Computed values

According to rev-vdW-DF2, CH on Ni-terminated δ-Ni2Si(100) (b < a < c setting) with 15.3 Si nm⁻² preadsorbed (1.05 nm² cell) has a shortest C–Si bond length between adsorbate and surface of 1.91 Å and an adsorbate C–H bond length of 1.10 Å.

According to rev-vdW-DF2, CH3 adsorbed on Si-terminated PtSi(011) (axes b < a < c) precovered with 4.4 PF3 per nm² (1.58 nm² cell) (remark: the layer rearranges into a lower form than its reference; an adsorbed state may be short-lived; the search may have missed a lower arrangement of the layer) has a shortest C–Si bond length between adsorbate and surface of 1.89 Å and an adsorbate C–H bond length of 1.10 Å.